Task: estimate the SevenNet-0 (machine-learned potential) result for a (001) slab of NbO2 (niobium dioxide) (space group P21/c) (7.6 Å thin film).
Answer: surface energy per unit area 1.05 J/m2

Task: estimate the HSE06 hybrid DFT result for a (010) slab of Pd3AgTe (space group P21/m) (7.1 Å thin film) (remark: doubtful: it includes the strain energy of another functional's geometry).
Answer: surface energy per unit area 0.82 J/m2

Task: estimate the r2SCAN meta-GGA result for a (010) slab of FeCo6Ga3 (space group P21/m) (4.0 Å thin film).
Answer: surface energy per unit area 1.82 J/m2

Q: What does PET-OMat-S (machine-learned potential) give for a (100) slab of CoNi4Al5 (space group C2/m) (11.7 Å thin film)?
A: The surface energy per unit area is 1.91 J/m2.

Q: What does r2SCAN meta-GGA give for a (100) slab of WRu3 (space group I4/mmm) (3.8 Å thin film)?
A: The surface energy per unit area is 3.21 J/m2.

Task: estimate the HISS result for a (11-20) slab of CdAlSbS (space group R3m) (6.4 Å thin film) (remark: doubtful: it includes the strain energy of another functional's geometry).
Answer: surface energy per unit area 0.53 J/m2

Q: What does PET-OMat-S+D3(BJ) (machine-learned potential) give for the (010) surface of Al5As3Sb2 (space group Cm) (4.2 Å film)?
A: The surface energy per unit area is 0.72 J/m2.

Q: What does HSE06 hybrid DFT give for the (110) surface of Nb4Mo3Cr (space group P4/mmm) (11.2 Å film) (remark: doubtful: it includes the strain energy of another functional's geometry)?
A: The surface energy per unit area is 2.84 J/m2.

Task: estimate the DFT-LDA result for the (100) surface of MnCo (space group Pmma) (5.8 Å film) (remark: doubtful: it includes the strain energy of another functional's geometry).
Answer: surface energy per unit area 3.53 J/m2

Q: What does HSE06 hybrid DFT give for a (110) slab of η-manganese(II) nitride (7.9 Å thin film) (remark: not the ground state; doubtful: it includes the strain energy of another functional's geometry)?
A: The surface energy per unit area is 0.43 J/m2.

Q: What does TM give for the (110) surface of Cr3C2 (space group Cmcm) (10.7 Å film) (remark: doubtful: it includes the strain energy of another functional's geometry)?
A: The surface energy per unit area is 3.42 J/m2.

Task: estimate the vdW-DF-cx result for the (100) surface of BaRhIrSn2 (space group P4/nmm) (4.6 Å film) (remark: doubtful: it includes the strain energy of another functional's geometry).
Answer: surface energy per unit area 1.07 J/m2

Task: estimate the r2SCAN meta-GGA result for a (010) slab of AuNi3Sn3 (space group Cm) (4.0 Å thin film).
Answer: surface energy per unit area 1.14 J/m2

Q: What does HSE06 hybrid DFT give for the (010) surface of Cd5S2Se2Te (space group Cm) (4.3 Å film)?
A: The surface energy per unit area is 0.25 J/m2.

Task: estimate the MS1 result for a (010) slab of ScTi2N2 (space group Immm) (6.2 Å thin film) (remark: doubtful: it includes the strain energy of another functional's geometry).
Answer: surface energy per unit area 1.76 J/m2

Task: estimate the MEAM (force field) result for a (100) slab of Cr4Fe (space group C2/m) (11.5 Å thin film).
Answer: surface energy per unit area 2.43 J/m2

Q: What does r2SCAN+rVV10 give for a (100) slab of ordered PdSe0.5S1.5 (space group P21) (5.8 Å thin film) (remark: doubtful: it includes the strain energy of another functional's geometry)?
A: The surface energy per unit area is 0.50 J/m2.

Task: estimate the rigid-ion Morse (force field) result for a (110) slab of antifluorite lithium oxide (4.9 Å thin film).
Answer: surface energy per unit area 0.94 J/m2

Q: What does SCAN+rVV10 give for a (11-20) slab of SrPtWO6 (space group P312) (5.2 Å thin film) (remark: doubtful: it includes the strain energy of another functional's geometry)?
A: The surface energy per unit area is 1.09 J/m2.

Q: What does r2SCAN+rVV10 give for a (10-10) slab of AuNiBi2 (space group P-3m1) (7.5 Å thin film)?
A: The surface energy per unit area is 0.72 J/m2.

Task: estimate the rMS-RPBEl result for the (110) surface of Au4Ag (space group C2/m) (6.9 Å film) (remark: doubtful: it includes the strain energy of another functional's geometry).
Answer: surface energy per unit area 1.03 J/m2

Q: What does r2SCAN+rVV10 give for a (110) slab of Ti2CrRh (space group P4/mmm) (6.4 Å thin film)?
A: The surface energy per unit area is 2.41 J/m2.

Task: estimate the DFT-LDA result for a (110) slab of HfNb2Mo (space group P4/mmm) (4.6 Å thin film) (remark: doubtful: it includes the strain energy of another functional's geometry).
Answer: surface energy per unit area 2.34 J/m2

Task: estimate the HSE06 hybrid DFT result for a (010) slab of BeZn3SeTe3 (space group Cm) (10.3 Å thin film).
Answer: surface energy per unit area 0.23 J/m2